With PET-OMat-S (machine-learned potential), we obtain for the (100) surface of LaPd2Sb2 (P4/nmm) (6.9 Å film) a surface energy σ of 0.7 J/m^2.
With GGA-PBEsol, we obtain for the (001) face of Ta2NbGe6 (No. 21) (6.8 Å thick layer) a surface energy σ of 2.1 J/m^2.
Calculations on the (10-10) face of moncheite (PtTe2) (3.5 Å thick layer) with MACE-MPA-0 (machine-learned potential) yield a surface energy σ of 0.3 J/m^2.
Calculations on the (100) face of Zr2SiGe (No. 31) (11.5 Å thick layer) with PET-MAD-S 1.6 (machine-learned potential) yield a surface energy σ of 1.8 J/m^2.
Experimentally, Cr (bcc, Im-3m) has a mean surface energy of 2.2 J/m². With RPBE, we obtain for the (110) face of Cr (No. 229) (16.1 Å thick layer) (remark: doubtful) a surface energy σ of 3.2 J/m^2.
With RPBE, we obtain for the (110) face of cubic AlSb (4.4 Å thick layer) (remark: doubtful: it includes the strain energy of another functional's geometry) a surface energy σ of 0.4 J/m^2.
With PW91, we obtain for the (001) face of rock-salt ScN (No. 225) (6.8 Å thick layer) (remark: doubtful: it includes the strain energy of another functional's geometry) a surface energy σ of 1.3 J/m^2.
With GGA-PBE, we obtain for the (100) face of PdNiGeSi (No. 31) (5.2 Å thick layer) (remark: doubtful: it includes the strain energy of another functional's geometry) a surface energy σ of 1.4 J/m^2.
Calculations on the (110) face of B2 AlPt (No. 221) (13.0 Å thick layer) with GGA-PBEsol yield a surface energy σ of 1.2 J/m^2.
Calculations on the (110) face of WMoN (No. 74) (7.5 Å thick layer) with r²SCAN yield a surface energy σ of 2.9 J/m^2.
Calculations on the (11-20) face of InAlPSb (No. 160) (8.4 Å thick layer) with DFT-LDA (remark: doubtful: it includes the strain energy of another functional's geometry) yield a surface energy σ of 0.5 J/m^2.
Calculations on the (100) face of TaW2 (No. 69) (6.4 Å thick layer) with PET-OMAD-S (machine-learned potential) yield a surface energy σ of 3.9 J/m^2.
Calculations on the (001) surface of NaAsF6 (Fm-3m) (4.0 Å film) with GGA-PBEsol yield a surface energy σ of 0.1 J/m^2.
Calculations on the (0001) face of C40 WSi2 (11.1 Å thick layer) with rev-vdW-DF2 (remark: doubtful: it includes the strain energy of another functional's geometry) yield a surface energy σ of 2.2 J/m^2.
With r²SCAN, we obtain for the (001) face of rock-salt PbTe (19.3 Å thick layer) (remark: doubtful: it includes the strain energy of another functional's geometry) a surface energy σ of 0.2 J/m^2.
With GGA-PBEsol, we obtain for the (001) face of Na2Be2O3 (No. 14) (12.3 Å thick layer) a surface energy σ of 0.8 J/m^2.
With GGA-PBE, we obtain for the (110) face of chalcopyrite-type ZnGeP2 (5.8 Å thick layer) (remark: doubtful: it includes the strain energy of another functional's geometry) a surface energy σ of 0.8 J/m^2.
Calculations on the (110) face of NaCl-type SrO (7.2 Å thick layer) with GGA-PBEsol yield a surface energy σ of 1.2 J/m^2.
With r²SCAN, we obtain for the (111) face of face-centered cubic Rh (6.5 Å thick layer) (remark: doubtful: it includes the strain energy of another functional's geometry) a surface energy σ of 2.1 J/m^2.
Calculations on the (110) face of ZrTiGe2Si2 (No. 22) (11.0 Å thick layer) with rev-vdW-DF2 (remark: doubtful: it includes the strain energy of another functional's geometry) yield a surface energy σ of 2.0 J/m^2.
Experimentally, SiO2 (quartz, P3121) has a mean surface energy of 0.78 J/m² (powder). Calculations on the (0001) face of alpha-quartz SiO2 (No. 154) (7.3 Å thick layer) with r²SCAN (remark: doubtful: it includes the strain energy of another functional's geometry) yield a surface energy σ of 2.5 J/m^2.
Calculations on the (110) face of Mo5As4 (No. 87) (20.5 Å thick layer) with PET-OMat-S (machine-learned potential) yield a surface energy σ of 0.8 J/m^2.
With GGA-PBEsol, we obtain for the (110) face of WMo (No. 67) (9.0 Å thick layer) a surface energy σ of 3.5 J/m^2.
Calculations on the (001) face of epsilon-FeSi-type NiSi (6.7 Å thick layer) with r²SCAN (remark: doubtful: it includes the strain energy of another functional's geometry) yield a surface energy σ of 1.0 J/m^2.
With PET-OMAD-S (machine-learned potential), we obtain for the (10-10) face of Be2Mn (No. 194) (10.7 Å thick layer) a surface energy σ of 3.3 J/m^2.
With GGA-PBE, we obtain for the (11-20) face of CoNiSi4 (No. 166) (5.7 Å thick layer) (remark: doubtful: it includes the strain energy of another functional's geometry) a surface energy σ of 1.6 J/m^2.
Calculations on the (001) face of clinoenstatite-type MgGeO3 (7.7 Å thick layer) with PET-MAD-S 1.6 (machine-learned potential) yield a surface energy σ of 1.5 J/m^2.
Calculations on the (100) surface of RuB2 (Pmmn) (5.7 Å film) with GGA-PBEsol yield a surface energy σ of 2.9 J/m^2.
Calculations on the (010) face of Pd2SiGe (No. 26) (18.5 Å thick layer) with GGA-PBE (remark: doubtful: it includes the strain energy of another functional's geometry) yield a surface energy σ of 1.4 J/m^2.
With TPSS, we obtain for the (010) face of Al4AsSb3 (No. 8) (4.3 Å thick layer) (remark: doubtful: it includes the strain energy of another functional's geometry) a surface energy σ of 0.5 J/m^2.
With PW91, we obtain for the (110) surface of C49 HfSi2 (Cmcm) (10.7 Å film) (remark: doubtful: it includes the strain energy of another functional's geometry) a surface energy σ of 1.9 J/m^2.
Calculations on the (10-10) face of MoAl5 (No. 182) (8.5 Å thick layer) with PET-OMat-S (machine-learned potential) yield a surface energy σ of 1.9 J/m^2.